Computed values

Co$_2$Ni$_2$Cu$_3$ (Imm2) | HSE06 hybrid DFT | DOS within ~0.2 eV of E$_F$ 0.344 states/eV per atom | spin polarization near the Fermi level -34.65 % | maximum local spin moment 2.207 μ_B
TiAgB (P$\bar{3}$m1) | GAM | DOS within ~0.2 eV of E$_F$ 0.565 states/eV per atom